Computed values

NaLi3Be4Sb4 (I4mm) was studied in HSE06, where its excess enthalpy over a mechanical mixture of P4/nmm NaBeSb and P4/nmm LiBeSb equals 15.43 meV atom⁻¹.
Within LDA, the sodium lithium beryllium antimonide NaLiBe2Sb2 (P4mm) (remark: doubtful: it includes the strain energy of another functional's geometry) is found to have an excess enthalpy over a mechanical mixture of P4/nmm NaBeSb and P4/nmm LiBeSb of 21.54 meV atom⁻¹.